First-principles data

clean Ge(001)-(2×1) apart from the reaction site, reaction GeCl3* → GeCl2* + Cl* (decomposition of an adsorbed fragment; the group's Cl moves to a surface Ge atom that is two bonds from its site, and its Ge atom bonds to a surface Ge atom that is two bonds from its site) at the two atoms of one dimer (Ge-GeCl3 and Ge-Cl), A = 2.56 nm² per surface cell / r2SCAN+rVV10 (remark: a state with two lone dangling bonds may have a lower, spin-polarized form; other bonds change too) / ΔE_ZPE of the reaction: 0.01 eV
dimer-reconstructed Si(100)-(2×1) surface with each dimer atom capped by one F, etch step (*Ge)2(*GeF)SiF + F(g) → (*Ge)(*GeF)SiF2 + *Ge• (F• breaking the Si-Ge back bond, from the Si side; Ge in place of three of the site's Si neighbours), surface area of 1.18 nm² per cell / r2SCAN+rVV10 (remark: its electronic state is in doubt) / change in zero-point energy from the separated reactants to the product: 0.06 eV